Compound	Method	Remark	Adsorption energy from the free atom (negative if bound) [eV]
a single Co adatom on Cu(111) under 3% of biaxial tension	PBEsol	the same calculation in r2SCAN+rVV10 missed its lab check on metal adatoms	-3.305
a single W adatom on Ru(0001) with Ta in a quarter of its top layer	r2SCAN+rVV10	this method missed its lab check on metal adatoms; the added element's arrangement is assumed	-7.342